Simulation summary

| compound | space group | case | functional | remark | algebraically smallest eigenvalue of P$_{ij}$, the elastic dipole tensor, in the -2 charge state with E$_F$ at the valence-band edge (positive if the crystal expands) [eV] | second-largest principal value of the elastic dipole tensor P$_{ij}$ at q = -2 with the Fermi level at the valence band edge (positive sign for expansion) [eV] | largest eigenvalue of the defect force-dipole tensor at charge -2, with the Fermi level at the valence band edge (positive when the defect expands the lattice) [eV] |
|---|---|---|---|---|---|---|---|
| HfO2 | Pca21 | C on O's site next to a vacancy of O, in its lowest form at each charge | HSE | not checked against measurements | 4.4 | 7.4 | 13.6 |